r²SCAN predicts that the (112) surface plane of zirconium palladium antimonide (ZrPdSb) [Pnma] has an electron work function of 4.37 eV. r²SCAN predicts that Li12CH16 [I-43m] has a shear modulus G of 18 GPa and an elastic modulus of 42 GPa. r²SCAN gives Au2Zr5N4 [P-3m1] a bulk modulus B_0 of 191 GPa. r²SCAN predicts that intermetallic Zr3Ni5Pd4 [P-3m1] has a formation energy per atom of -0.58 eV atom⁻¹. r²SCAN gives strontium iron oxide (SrFeO4) [I41/amd] a formation energy per atom of -1.83 eV atom⁻¹. HSE predicts that PbSbTeSeI [P321] has a theoretical E_g^dir of 1.00 eV. r2SCAN+rVV10 predicts that hydrogen in an interstitial position (H_i) in beryllium gallium tin phosphide (BeGa2SnP4) [I-4] has a binding energy of a single interstitial H atom of -1.71 eV, a lattice volume expansion due to a single hydrogen interstitial of 5.5 Å3 and a change in total magnetic moment of the cell on adding one H atom of 1 Bohr magnetons. r2SCAN+D4 predicts that Sc2S3 [R-3m] has a cell volume per atom of 21.4 Å^3/atom. r²SCAN gives intermetallic Ti6Ru6OsAl(311) surface [C2/m] a γ_surf of 2.86 J m⁻². r²SCAN gives Sc2NiSi6 [Cmmm] a shear modulus G of 81 GPa and an elastic modulus of 194 GPa. r²SCAN gives lanthanum platinum phosphide (LaPtP) [P-6m2] a mass per unit volume of 9.52 g/cm3, a formation energy with respect to competing phases of -85 meV per atom, an atomization energy per atom of 5.88 eV atom⁻¹ and an electronic density of states at the Fermi level N(E_F) of 0.40 per eV per atom. r²SCAN predicts that the (10-12) surface plane of hafnium tin nitride (Hf3SnN2) [P63/mmc] has a γ_surf of 1.58 J m⁻².